Within perturbation theory (r²SCAN), rhombohedral ordered Sn0.5Ge0.5Te [R3m, No. 160] is found to have an ε∞ (AMSET input) of 21.2.
tetragonal CaSnBi2 [I-42d, No. 122] was studied in r²SCAN+rVV10, where its net spin moment equals 0.0 μB/atom.
Within DFT-r2SCAN, cubic BaSrMgIrO6 [F-43m, No. 216] is found to have a net spin moment of 0.0 μB/atom.
Within DFT-r2SCAN, tetragonal Cs8CdIn10 [P4/nnc, No. 126] is found to have a theoretical bandgap energy of 0.2 eV.